Simulation summary

- Hf₃Zr₃Al₂N₂ (space group Amm2, no. 38), biaxial ε∥ = +1.2%, (100) plane: DFT-PBEsol density of states within about 0.2 eV of the Fermi level 0.522 states/eV per atom, energy relative to the unstrained cell 4.034 meV/atom, mean in-plane stress, positive in tension 3.323 GPa
- W₃MoSe₄Te₄ (space group P3m1, no. 156): DFT (LDA) (remark: doubtful: it includes the strain energy of another functional's geometry) energy of formation -0.4 eV/atom
- K₂TaNbO₆ (space group Pm, no. 6), biaxial ε∥ = -1.5%, (001) plane: PET-MAD-S 1.6 (machine-learned potential) (remark: without LO-TO splitting) top optical phonon 797 cm-1
- GaAl2P3 (space group P3m1): PBEsol+D3 hole mass (harmonic mean over directions) 0.290 m_e